Computed values

According to SevenNet-l3i5 (machine-learned potential), LaZrBiO6 in P312 has a V/N of 15.7 A^3/atom.